First-principles data

Formula	Space group	Case	Method	Remark	Result
tetragonal Ge₂SiC	P-4m2, tetragonal	-1% (100) biaxial strain	DFT (r2SCAN)	-	cell volume per atom 16.2 Å³ per atom
trigonal KTlCl₂	P-3m1, trigonal	-	DFT (PBE)	-	C13 12.74 GPa; C33 34.47 GPa; C44 9.54 GPa
SnSiO4	C2	at 4 GPa	DFT (PBEsol)	-	longest O bond length in the first coordination shell 1.900 angstrom; ΔV/V -16.60 %
trigonal ordered CdSe₀.₅Te₀.₅	P3m1, trigonal	+3% biaxial strain in (0001), no Poisson relaxation	PBE+D2	-	computed lowest direct band-gap energy E_dir 0.170 eV
hexagonal TiMo₂N₃	P-6m2, hexagonal	-	MACE-MPA-0 (machine-learned potential)	without LO-TO splitting	highest-frequency Γ mode without LO–TO splitting 607 1/cm
monoclinic Sn₅MgO₆	Pm, monoclinic	-	r²SCAN+D3(BJ)	-	effective mass of electrons 0.46 m0
InVP2Br2	P-6m2	-	DFT-LDA	-	ΔE_f -0.46 eV atom⁻¹
tetragonal Hf₂CN	P4/mmm, tetragonal	-0.8% (001) biaxial strain	DFT (PBEsol)	-	ε_zz (z normal to the (001) plane) 0.298 %
rhombohedral CrNiCl₃Br₃	R3, rhombohedral	-	MACE-MPA-0 (machine-learned potential)	doubtful: it includes the strain energy of another functional's geometry	ΔE_f -0.80 eV atom⁻¹
orthorhombic CaPbSn₂O₆	Amm2, orthorhombic	-	DFT (PBE)	doubtful	directional harmonic mean hole mass ⟨1/m_h*⟩⁻¹ 1.716 m0
Au2CuSn3	R-3c	-	DFT (PBE)	-	cell volume per atom 22.4 Å³ per atom
monoclinic Zr₆CN₅	C2/m, monoclinic	+1% (010) biaxial strain	DFT (PBE)	-	near-Fermi-level density of states (DOS, window half-width ≈ 0.4 eV) 0.304 states/eV per atom; strain energy 4.246 meV/atom; average in-plane stress (tensile positive) 5.492 GPa
orthorhombic PdNiGe₂	Pmn2₁, orthorhombic	+1% axial strain along [001] at fixed cross-section	DFT-LDA	-	near-Fermi-level density of states (DOS, window half-width ≈ 0.2 eV) 0.343 states/eV per atom
Mn3Fe3Sn2	P-6m2	+1% biaxial strain in the (0001) plane	SevenNet-l3i5 (machine-learned potential)	-	cell volume per atom 13.9 Å³ per atom
hexagonal TaCrN₂	P-6, hexagonal	-	PBE+rVV10L	doubtful: it includes the strain energy of another functional's geometry	ΔE_f -0.70 eV atom⁻¹
rhombohedral Hg₅S₃SeTe	R3m, rhombohedral	-1.5% (0001) biaxial strain	PBE+D3	-	cell volume per atom 27.9 Å³ per atom